1. Be2AlB2 (#139): r²SCAN formation energy from the elements -0.01 eV atom⁻¹
2. GdMg2 (Fd-3m): r2SCAN+rVV10 formation energy from the elements -0.10 eV atom⁻¹
3. CuBe2GaTe4 (#121): r2SCAN+rVV10 formation energy from the elements -0.37 eV atom⁻¹
4. NaF2 (#71): r2SCAN+rVV10 formation energy from the elements -1.95 eV atom⁻¹